BaBi4CaMg4 (space group Cmmm, no. 65) was studied in PBEsol+D3 (remark: doubtful: it includes the strain energy of another functional's geometry), where its mixing energy relative to BaMg2Bi2 and CaMg2Bi2 in the I4/mmm structure equals 5.348 meV/atom.